Calculated properties

At the PBE level, Cu1 S2 Y1 [#122] (same cell size and shape as CuInS₂) shows a theoretical E_g of 1.3 eV.

According to PBE, Li2TaNbSe6 [R3] has a theoretical E_g of 0.4 eV.